When the (001) surface of TlOCl (space group Pmmn) is calculated with r²SCAN+rVV10, the semilocal ionisation energy is 7.72 eV and the semilocal electron affinity is 6.58 eV.
When tetragonal scheelite BiO4V (001) is calculated with r²SCAN+rVV10, the semilocal ionisation energy is 7.38 eV and the semilocal electron affinity is 5.01 eV.
We ran r²SCAN+rVV10 on the (001) surface of Nb2MoO6(SeO3)(SeO4) (space group C2) and found that its semilocal ionisation energy is 8.98 eV and its semilocal electron affinity is 5.96 eV.
When CsLiO (001) (space group P4/nmm) is calculated with r²SCAN+rVV10, the semilocal ionisation energy is 1.58 eV and the semilocal electron affinity is -1.58 eV.